Calculated properties

[DFT-r2SCAN] BaPd8P2 [C2/m], neutral P vacancy, 33-atom cell: density of states within about 0.4 eV of the Fermi energy = 0.485 states/eV per atom
[PET-MAD-S 1.6 (machine-learned potential)] Mo3InS3 [P63/m], (0001) surface, 8.8 Å film: E_surf = 1.10 J m⁻²
[DFT-PBEsol] AuAg [P-3m1], neutral interstitial He atom, supercell of 36 atoms, under gold-rich conditions: E_f = 3.20 eV
[HSE06+D3(BJ)] Hf3ZrS5Se3 [P3m1]: theoretical largest eigenvalue gap in the neighborhood of the Fermi level = 0.805 eV, theoretical HOMO-LUMO gap = 0.805 eV
[DFT-PBEsol] Y3Pt2AuZn3 [P-62m], (10-10) facet, thickness t = 18.9 Å: density of states within about 0.2 eV of the Fermi energy = 0.685 states/eV per atom
[DFT-r2SCAN] TaCo [P63/mmc], (10-10) facet, thickness t = 4.3 Å: E_surf = 2.96 J m⁻²
[DFT-PBEsol] Ba4Si3GeN8 [P-4] (remark: doubtful: the cell and its end members may not have kept one structure): mixing energy relative to BaSiN2 and BaGeN2 in the I-42d structure = 10.70 meV per atom
[DFT-HSE06] Ti3TaWC5 [R3m], neutral C vacancy (site 2 of 5), 40 atoms/cell: density of states within about 0.4 eV of the Fermi energy = 0.224 states/eV per atom
[DFT-r2SCAN] MgZr4Cu [P4/mmm], Al-for-Mg substitution, 1 of 4 replaced: lattice parameter a = 3.190 angstrom, c = 12.31 angstrom, doped-site bond distance d_avg, averaged over the 12 nearest neighbours = 3.157 angstrom, relative change in volume per atom = -2.015 %
[DFT-HSE06] V2NiAu [P4/mmm]: density of states within about 0.4 eV of the Fermi energy = 0.644 states/eV per atom
[PBEsol+SOC] CsCl-type TmAu: density of states within about 0.2 eV of the Fermi energy = 4.596 states/eV per atom, highest spin moment of any atom = 1.168 μ_B, largest single-atom μ_orb (magnitude) = 2.256 μ_B
[r²SCAN+D3(BJ)-ATM] BiNbO4 (bismuth niobate) [C2/c]: theoretical electronic band gap = 2.91 eV; vs expt.: BiNbO4 (phase not stated): band gap = 2.6 eV
[GAM] YScCTe [P63mc], (11-20) facet, thickness t = 5.5 Å: CBM depth below vacuum = 3.62 eV
[HISS] Fe2PtPdNi2 [P4/mmm], (110) surface, 5.6 Å film: theoretical electronic band gap = 0.00 eV
[DFT-HSE06] Ta5V4Mo [Cm]: volume = 15.8 Å³/atom
[DFT-PBEsol] Li2AgAsS4 [I-42m]: me* = 0.49 mₑ
[HISS] La4Ni3O8 (La438) [Fmmm], Cl-for-O substitution (site 1 of 3), 1 of 16 replaced (remark: doubtful: the cells may be in different spin or electronic states, so their differences needn't come from the stated change): M_tot per cell = 5 μ_B
[HSE06+D3] Li2TeI6 [R-3]: theoretical minimum direct band gap = 2.728 eV, hole effective mass mh* harmonically averaged over directions = 1.419 mₑ
[DFT-HSE06] cementite (iron carbide): formation energy = 0.22 eV atom⁻¹; vs expt.: formation enthalpy = 20.92 kJ/mol (298 K)
[DFT-HSE06] Mg3Y2 [P4/mmm], (110) facet, thickness t = 5.3 Å: theoretical electronic band gap = 0.00 eV
[MN15] Cs5Nb2S4Cl9 [Immm]: theoretical largest eigenvalue gap in the neighborhood of the Fermi level = 4.702 eV, theoretical HOMO-LUMO gap = 4.702 eV
[DFT-r2SCAN] PtGaS [P21]: hole effective mass mh* harmonically averaged over directions = 0.275 mₑ
[PBEsol+DMFT] Ti3InN [R-3m]: max. long-lived d moment (PM state) = 0.277 μ_B, maximum instantaneous local moment of a d shell = 1.615 μ_B
[DFT-r2SCAN] TiGaAl [I41/amd]: density of states within about 0.4 eV of the Fermi energy = 0.412 states/eV per atom